Computed values

| compound | symmetry | theory | result |
|---|---|---|---|
| NaOH | P21/m | r2SCAN+rVV10 | bulk modulus 36 GPa |
| MnFeB2 | P21/m | r²SCAN | C11 460 GPa; C12 100 GPa; C13 115 GPa; C22 520 GPa; C23 158 GPa; C33 401 GPa |